Simulation summary

Calculations on the (100) surface of AsBaGaRh2 (No. 107) (thickness t = 6.3 Å) with DFT-r2SCAN yield an electronic DOS in a window of about ±0.2 eV centered on the Fermi energy of 0.680 states/eV per atom.
With TM, we obtain for AlGe2MgY (No. 156) an electronic DOS in a window of about ±0.4 eV centered on the Fermi energy of 0.170 states/eV per atom.